Simulation summary

gaseous Ga(SiH3), name: (silyl)gallium
functional: G0W0@ωB97X-D3(BJ)//ωB97X-D3(BJ)
remark: not checked against measurements
electron binding energy of occupied level 2, numbered downward from the highest with degenerate levels taken together: 12.0 eV
electron binding energy of occupied level 3, numbered downward from the highest with degenerate levels taken together: 12.8 eV
electron binding energy of occupied level 4, numbered downward from the highest with degenerate levels taken together: 17.2 eV
electron binding energy of occupied level 5, numbered downward from the highest with degenerate levels taken together: 26.5 eV

Si-N bond-breaking reaction in wet etching of silicon nitride by aqueous H3PO4 plus H3O⁺ (cluster model Si(NH2)F2-N(SiH3)2), reactants plus 3 explicit H2O, preformed etchant complex conc. 1 M, associative mechanism
functional: ωB97M-V/C-PCM//B3LYP-D4
remark: this method missed its lab check; probably overstates the barrier, as another protonated group would leave first; ωB97M-V's Si-N barriers are far below those from measured etch rates
Gibbs free energy of activation ΔG‡ at 25 °C for the greatest climb from the reactants or any previously reached minimum: 34.5 kJ/mol
log10(k_Eyring/s⁻¹) per bond at 25 °C with 1 mol/L pre-associated etchant: 6.8

bare GaN(10-10), C atom (bonded to 3 C) of intact adsorbed Pt(MeCp)Me3, coverage 1.01 per nm²
functional: HSE06 ΔSCF on r2SCAN+rVV10 geometries
remark: its lab check passed, but had no case like this; partly dissociated, with a bond stretched by over 18%; at best metastable, as a reacted form is lower
BE(C 1s) relative to E_vac of the surface prior to adsorption (single-line experimental calibration): 289.51 eV

diamond-cubic Ge [Fd-3m], B on Ge's site next to P on Ge's site, at the measured lattice, charge 0, C3v symmetry, local vibrational mode: the highest of 4, 2-fold degenerate
functional: r2SCAN meta-GGA
¹¹B→¹⁰B isotope shift of the harmonic frequency for the defect's B atom: 23.3 cm⁻¹

Ge monovacancy in the vicinity of the Si0.75Ge0.25(110)/SiO2 interface with Si0.75Ge0.25 epitaxially strained to Si, Si0.75Ge0.25 side of interface 1, d = 4.8 Å, NN = 1 Ge + 3 Si
functional: r2SCAN meta-GGA
remark: one site in one model; the carrier is trapped on other atoms nearby; the same calculation in HSE06 missed its lab check
ε(-1/-2) − E_VBM, Si0.75Ge0.25: 0.40 eV

hydroxylated α-Al2O3(0001), with 15.3 bridging OH per nm², reaction O-H* + Ta(NtBu)(NMe2)3 → O-Ta(NtBu)(NMe2)2* + HNMe2 (first ligand exchange), 1.37 nm² cell
functional: RPBE//r2SCAN+rVV10
remark: not checked against measurements; other bonds change too
E(separated products) − E(separated reactants): 0.23 eV

a-In–Ga–Zn–O with cation ratio In:Ga:Zn = 1:1:4, O atom (bonded to 1 Ga and 2 Zn; 3.08 Å from the defect) at interstitial H (charge +1; as a hydroxyl; nearest metals Zn at 2.4 Å, Zn at 2.5 Å, Zn at 2.5 Å, Zn at 2.7 Å and In at 3.2 Å)
functional: r2SCAN meta-GGA
remark: such values missed their lab check; a learned potential made the glass
C_Q (e²qQ/h) of ¹⁷O: 4.12 MHz
quadrupole asymmetry parameter η: 0.51

tetragonal ZrSiO4 [I41/amd], Zn interstitial defect
functional: DD-RSH-CAM
remark: a lower state may be missing; this method missed its lab check on levels
ZPL energy for hole capture by the +1 charge state: 6.03 eV
reorganisation energy λ for hole capture by a centre of charge +1: 1.14 eV
avg. phonon energy (h⁺ capture at q = +1): 85 meV
classical barrier for nonradiative hole capture in charge state +1: 5.25 eV
luminescence peak if a centre of charge +1 captures a hole radiatively: 4.89 eV
photoluminescence linewidth at 300 K for recombination of a valence-band hole with the defect in charge state +1: 0.76 eV

wurtzite AlN, pair made of Ge substituting for Al and an Al vacancy, charge -1, spin 1/2, about Cs symmetry, nucleus: N with 4 Al at 1.88 to 1.93 Å, 2.86 Å from the atom with the most spin, mean of 2 alike
functional: r2SCAN on HSE06 geometries
¹⁴N quadrupole coupling constant e²qQ/h: 0.11 MHz
site spin magnetisation (Voronoi-cell integration): 0.038 electrons

reaction MoH2Cp2* → MoH2(cyclo[CCHCHCHCH])(Cp)* + H* on Mo(110) precovered with 4.6 NH per nm², surface cell area 1.75 nm²
functional: harmonic transition-state theory on rev-vdW-DF2
remark: this method missed its lab check on clean surfaces' barriers; an adsorbate's ring lies on the surface, and has nearly left its metal; the barrier may be too high, as the path starts above the reactants' lowest state; may be too fast, as any rise to the separated fragments isn't counted
base-10 logarithm of the forward reaction rate constant in s⁻¹ at 200 °C: 1.8
base-10 logarithm of the forward reaction rate constant in s⁻¹ at 300 °C: 3.8
base-10 logarithm of the forward reaction rate constant in s⁻¹ at 400 °C: 5.3

HfO2 [Pca21], C on O's site next to Si on Hf's site, charge +2, at a 4-fold site of O, C1 symmetry, local vibrational mode: the 3rd highest of 3, shared by the defect's C and Si
functional: RPBE at r2SCAN's lattice
remark: its lab check passed, but had no case like this; the structure may be metastable in r2SCAN
harmonic wavenumber for a supercell of 96 lattice sites with single-k-point sampling: 834 cm⁻¹

uncovered (110) face of copper, band of the symmetric C-H stretch of CH3 bonded to Si (3 modes per cell) at the reacting site after the step SiMe3(NMe2) → SiMe3* + NMe2*, cell area 1.1 nm²
functional: rev-vdW-DF2
remark: such values missed their lab check in r2SCAN+rVV10; the product may have lower forms
intensity-weighted mean harmonic frequency: 2903 cm⁻¹

(110)-stacked superlattice of perovskite-structured SrTiO3 and SrHfO3, 2/2 periodicity in cation planes, stress-free cell of Pc symmetry
functional: HSE06 on r2SCAN+rVV10 geometries
remark: not checked against measurements
calculated electronic band gap: 4.27 eV

GaN:Gd (33.3 cat%), layered hexagonal structure with the layers fixed flat, epitaxially strained to the (0001) plane of the wurtzite phase at -2% biaxial strain, single Ga32Gd16N48 SQS
functional: r2SCAN+rVV10
remark: the same calculation in HSE06 missed its lab check; 4f levels left out
calculated electronic band gap (counting any defect levels): 1.35 eV

a-In–Ga–Zn–O with cation ratio In:Ga:Zn = 5:1:3, Zn atom (bonded to 4 O; 3.76 Å from the defect) at an O vacancy holding one H (charge -1; as H on metal; the missing O was bonded to 3 In and 1 Zn; nearest metals In at 2.0 Å, In at 2.0 Å, Zn at 2.3 Å, In at 2.5 Å and In at 3.7 Å)
functional: r2SCAN meta-GGA
remark: not checked against measurements; a learned potential made the glass; it may ionize in a larger cell; metals trap two of the electrons, and in HSE06 such forms are almost never as stable as charge +1; without the cell's charged background, about 0.2 eV higher per unit of positive charge; with the core hole its sign may differ
initial-state Zn 1s core-level shift (CLS) from the mean Zn binding energy in the defect-free film: 0.03 eV
Zn 1s BE shift (initial state only, same atom, defective minus pristine): 0.02 eV

3R-like MoGe2N4 homobilayer with the stacking sequence AbBcBbA BcCaCcB, registry given bottom first, anions in caps
functional: rev-vdW-DF2 with spin-orbit coupling
remark: not checked against measurements
calculated electronic band gap: 0.85 eV